Calculated properties

* amorphous InGaZnO4 of low density (5.24 g/cm³), O atom (neighbours Ga at 1.90 Å (which has 4 O), Ga at 1.96 Å (3 O), Ga at 1.99 Å (4 O); 2.03 Å from the defect) at an O vacancy (charge 0; the missing O was bonded to 2 Ga and 1 Zn; nearest metals Ga at 1.7 Å, Ga at 1.8 Å, Zn at 1.9 Å, Zn at 2.9 Å and Zn at 3.6 Å), 1 eV broadening, energy scale calibrated to ZnO's measured peak: r2SCAN with half a core hole (remark: such values missed their lab check; a learned potential made the glass) leading-edge position of the O K-edge XAS at σ_abs = 0.25 Mb 532.20 eV, E_centroid (O K-edge XAS, 528–548 eV) 538.73 eV, E_peak (O K-edge XAS, peak 1 of 4) 534.6 eV, energy of the 2nd of 4 maxima in the oxygen K-edge X-ray absorption spectrum 536.8 eV, energy position of peak 3 of 4 in the O K-edge absorption spectrum 543.3 eV, energy position of peak 4 of 4 in the O K-edge X-ray absorption near-edge structure 547.0 eV